First-principles data

DFT-PBEsol predicts that a (100)-oriented surface of Cs3TaO4 (cesium tantalum oxide) (space group I-42m) (9.2 Å thin film) has an ionisation energy of 4.41 eV. PBEsol+DMFT predicts that OSi3Ti5 (space group P63/mcm) has a largest persistent d-electron local moment in the paramagnet of 0.141 μB and a maximum instantaneous local moment of a d shell of 1.643 μB. r²SCAN+rVV10 gives a 2D sheet of AsBiSe3 (space group R3m) (3L) a theoretical band gap of 0.64 eV. rVV10 predicts that ZrCo2Al (space group Fm-3m) has a theoretical band gap of 0.00 eV. DFT-r2SCAN gives IrRh2Co5 intermetallic (space group I4/mmm) a mean density of states in a window of roughly ±0.4 eV centred on EF of 0.918 states/eV per atom, a DOS spin polarization near EF of -46.97 % and a maximum atom-resolved spin moment of 2.099 μB. DFT-PBEsol predicts that a (100)-oriented surface of ThCr2Si2-type Co2NdP2 (7.6 Å thin film) has a mean density of states in a window of roughly ±0.2 eV centred on EF of 1.460 states/eV per atom, a DOS spin polarization near EF of 65.02 % and a maximum atom-resolved spin moment of 3.185 μB. DFT-PBEsol gives PtAg3Zn4 (space group P4/mmm) a volume of 14.9 A^3/atom. DFT-HSE06 gives a (100)-oriented surface of Fe6Ga2Al intermetallic (space group C2/m) (7.9 Å thin film) a theoretical band gap of 0.00 eV. r²SCAN+D3(BJ)-ATM+SOC gives substitutional Ca on the Ba site in rhombohedral BaO3Ti (space group R3m) (1 in every 9 substituted) (remark: doubtful: it includes the strain energy of another functional's geometry) a substitutional energy of 0.32 eV. WC gives a 2D sheet of GeS6Sn5 (remark: doubtful) an ionisation energy of 4.49 eV. DFT-r2SCAN predicts that Ba substituting for La in La4AgGa (space group P4/mcc) (1 in 16) has a mean density of states in a window of roughly ±0.4 eV centred on EF of 1.170 states/eV per atom. DFT-r2SCAN gives Mg2VBr6 (magnesium vanadium bromide) (space group C2/m) a net magnetization of 0.33 μB/atom. DFT-PBEsol predicts that a neutral H interstitial defect in As4In5N (space group I-4) (30-atom simulation cell, with respect to the elemental phases) has a formation enthalpy of 0.51 eV. DFT-PBEsol predicts that TaNbMo2 intermetallic (space group P4/mmm) has a mean density of states in a window of roughly ±0.4 eV centred on EF of 0.666 states/eV per atom. DFT-r2SCAN predicts that neutral antisite Te on the Sc sublattice (site 2 of 2) in As5Sc6Te (space group C2/m) (36-atom simulation cell, with respect to the elemental phases) has a formation enthalpy of 5.66 eV. MS-PBEl gives a neutral Nb vacancy in Hf5NbN6 (hafnium niobium nitride) (space group P-6m2) (48 atoms per supercell) a mean density of states in a window of roughly ±0.4 eV centred on EF of 0.256 states/eV per atom.